Calculated properties

formula & space group & method & remark & top optical phonon [cm-1] \\
\hline
Y$_2$As$_4$O$_9$ & P$\bar{1}$ & DFT (r2SCAN) & without LO-TO splitting & 845 \\
EuCuTeO6 & P-31c & DFT (r2SCAN) & without LO-TO splitting & 702 \\
niobium nickel carbide Nb$_3$Ni$_3$C & Fd$\bar{3}$m & DFT (r2SCAN) & without LO-TO splitting & 676 \\
chromium(III) arsenate & Pnma & r2SCAN+U & without LO-TO splitting & 917 \\
Ag2BiInS4 & Pmn21 & r2SCAN+rVV10 & without LO-TO splitting & 354 \\
Ag$_2$CdSnSe$_2$S$_2$ & Fmm2 & r2SCAN+rVV10 & without LO-TO splitting & 324 \\
Al2GeO5 & Cmcm & DFT (r2SCAN) & without LO-TO splitting & 922 \\
Zr(O$_2$)(SO$_4$) & Pnma & DFT (r2SCAN) & has imaginary modes; without LO-TO splitting & 1279 \\